gaseous Zr(C7H7)(C5H4Me) (C7H7 has SMILES C1=CC=C[CH-]C=C1), from the crystal with space group P21/c, 4 formula units per primitive cell | rev-vdW-DF2 | lowest harmonic wavenumber: 5 cm-1
gaseous Ti(C6H10NO2)2(OtBu)2 (C6H10NO2 has SMILES CC([O-])=CC(=O)N(C)C), from the crystal with space group C2/c, 2 formula units per primitive cell | rev-vdW-DF2 | lowest harmonic wavenumber: 17 cm-1